compound; symmetry; case; theory; result
AgInPCl; P-6m2, #187; at 4 GPa; SCAN; "near-Fermi-level density of states (DOS, window half-width ≈ 0.2 eV) 0.430 states/eV per atom; average Fermi velocity 5.808 10⁵ m/s"
RuCoVSi6; P3m1, #156; -; r2SCAN meta-GGA; near-Fermi-level density of states (DOS, window half-width ≈ 0.2 eV) 0.476 states/eV per atom
TaZrC2; P4/mmm, #123; on the lattice of TaNbC2; GGA-PBE; "near-Fermi-level density of states (DOS, window half-width ≈ 0.2 eV) 0.272 states/eV per atom; average Fermi velocity 7.599 10⁵ m/s; Drude ħω_p (rms average over x, y and z) 6.530 eV; ω_p (basal plane) 6.442 eV; Drude plasma frequency for light polarized along c 6.705 eV; ⟨ρλ⟩ (orientational average) 9.587 10⁻¹⁶ Ω m²"
VCr3B3C; Amm2, #38; +1.6% biaxial strain in the (001) plane; GGA-PBEsol; "near-Fermi-level density of states (DOS, window half-width ≈ 0.2 eV) 0.682 states/eV per atom; E(ε) − E(0) 7.729 meV/atom; half-trace of the in-plane stress tensor (compression negative) 9.860 GPa"
Hf3Zr2C5; C2/m, #12; +1.6% uniaxial strain along [001]; WC; near-Fermi-level density of states (DOS, window half-width ≈ 0.2 eV) 0.148 states/eV per atom
Cd2SnSe2Te; P3m1, #156; -; LDA (VWN); near-Fermi-level density of states (DOS, window half-width ≈ 0.2 eV) 0.142 states/eV per atom
In3Ga; Cmmm, #65; -; GGA-PBEsol; near-Fermi-level density of states (DOS, window half-width ≈ 0.2 eV) 0.436 states/eV per atom
HfTaTi2Si4; Pmm2; at 9 GPa; GGA-PBE; near-Fermi-level density of states (DOS, window half-width ≈ 0.2 eV) 0.548 states/eV per atom
Sn2GeC; P-4m2; -; r2SCAN meta-GGA; near-Fermi-level density of states (DOS, window half-width ≈ 0.2 eV) 0.097 states/eV per atom
γ-ZrH; -; -; r2SCAN meta-GGA; near-Fermi-level density of states (DOS, window half-width ≈ 0.2 eV) 0.446 states/eV per atom
TaN; P63mc, #186; -; WC; "near-Fermi-level density of states (DOS, window half-width ≈ 0.2 eV) 0.216 states/eV per atom; average Fermi velocity 3.084 10⁵ m/s"
Sc; R-3m, #166; -; GGA-PBEsol; "near-Fermi-level density of states (DOS, window half-width ≈ 0.2 eV) 1.846 states/eV per atom; average Fermi velocity 2.079 10⁵ m/s"